Computed values

At the WC level, tetragonal WRh2Cu (100) (space group I4/mmm, tetragonal) (t_film = 5.8 Å) shows a D(E) averaged from about 0.2 eV below to about 0.2 eV above EF of 1.087 states/eV per atom.
According to r2SCAN+rVV10, tetragonal Ti2Ag5 (110) (space group I4/mmm, tetragonal) (t_film = 6.1 Å) has a D(E) averaged from about 0.2 eV below to about 0.2 eV above EF of 0.891 states/eV per atom.